Computed values

## ScHf5N4 in C2/m
LDA results
shear modulus G: 114 GPa
modulus of elasticity: 291 GPa

## Hf2Al in I4/mcm
PBEsol results
shear modulus G: 53 GPa
modulus of elasticity: 137 GPa

## Al2Sn2O7 in C2/c
r2SCAN results
shear modulus G: 50 GPa
modulus of elasticity: 131 GPa

## YIn2Pb in P4/mmm
r2SCAN results
shear modulus G: 22 GPa
modulus of elasticity: 58 GPa

## MnFe3Al4 in P4/mmm
r2SCAN results
shear modulus G: 72 GPa
modulus of elasticity: 182 GPa

## CrSO4·3H2O in Cc
r²SCAN+U results
shear modulus G: 17 GPa
modulus of elasticity: 46 GPa

## CaPt3O6 in Cmmm
r²SCAN+rVV10 results
shear modulus G: 71 GPa
modulus of elasticity: 193 GPa

## Au8Sc7NbS16 in C2/m
r2SCAN results
shear modulus G: 14 GPa
modulus of elasticity: 40 GPa

## Hf2Ga in I4/mcm
r²SCAN+rVV10 results
shear modulus G: 75 GPa
modulus of elasticity: 188 GPa

## Sr4Rh in Cmce
r2SCAN results
shear modulus G: 9 GPa
modulus of elasticity: 24 GPa

## Ca4NiGa3 in Pmm2
r²SCAN+rVV10 results
shear modulus G: 23 GPa
modulus of elasticity: 57 GPa

## BaPd2O4 in I4_1/a
r2SCAN results
shear modulus G: 25 GPa
modulus of elasticity: 70 GPa

## Ti5Fe3 in P4/mmm
r2SCAN results
shear modulus G: 83 GPa
modulus of elasticity: 212 GPa

## CuCd2GaTe4 in I-42m
r2SCAN results
shear modulus G: 19 GPa
modulus of elasticity: 50 GPa

## K2Pd3Se4 in Fddd
r²SCAN+rVV10 results
shear modulus G: 10 GPa
modulus of elasticity: 28 GPa

## MnGe2Se4 in P21/m
r²SCAN+rVV10 results
shear modulus G: 15 GPa
modulus of elasticity: 40 GPa